First-principles data

a-InGaZnO4, O atom (bonded to 2 Ga and 1 Zn; 2.92 Å from the defect) at an O vacancy holding two H (charge 0; as two H on metals; the missing O was bonded to 2 Ga and 1 Zn; nearest metals Ga at 1.7 Å, Ga at 1.9 Å, Zn at 2.0 Å, Zn at 3.8 Å and In at 3.9 Å) by r2SCAN (remark: such values missed their lab check; a learned potential made the glass) -> ¹⁷O NMR quadrupolar coupling parameter C_Q 4.87 MHz, EFG asymmetry parameter η 0.37
amorphous 2:2:1 indium-gallium-zinc oxide, O atom (of a hydroxyl; neighbours Ga at 2.02 Å (which has 5 O), Zn at 2.07 Å (4 O), In at 2.48 Å (6 O); H at 0.979 Å; 0.98 Å from the defect) at interstitial H (charge +1; as a hydroxyl; nearest metals Ga at 2.5 Å, Zn at 2.6 Å, In at 2.8 Å, In at 2.8 Å and In at 3.0 Å) by r2SCAN (remark: such values missed their lab check; a learned potential made the glass) -> ¹⁷O NMR quadrupolar coupling parameter C_Q -5.77 MHz, EFG asymmetry parameter η 0.79
amorphous In-Ga-Zn oxide (In:Ga:Zn = 2:1:3), O atom (bonded to 1 In and 3 Zn; 2.98 Å from the defect) at an O vacancy holding one H (charge +1; as H on metal; the missing O was bonded to 2 In and 2 Zn; nearest metals In at 1.9 Å, Zn at 1.9 Å, In at 2.4 Å, Zn at 2.4 Å and Zn at 3.7 Å) by HSE06 on r2SCAN geometries (remark: such values missed their lab check; a learned potential made the glass) -> ¹⁷O NMR quadrupolar coupling parameter C_Q -2.79 MHz
amorphous In-Ga-Zn oxide (In:Ga:Zn = 1:3:2), O atom (bonded to 3 Ga; 3.66 Å from the defect) at interstitial H (charge -1; as a hydroxyl; nearest metals Ga at 2.5 Å, Zn at 2.5 Å, Ga at 2.6 Å, In at 3.0 Å and Zn at 3.4 Å) by LAK on r2SCAN geometries (remark: such values missed their lab check; a learned potential made the glass; metals trap two of the electrons, and in HSE06 such forms are almost never as stable as charge +1) -> ¹⁷O NMR quadrupolar coupling parameter C_Q 4.96 MHz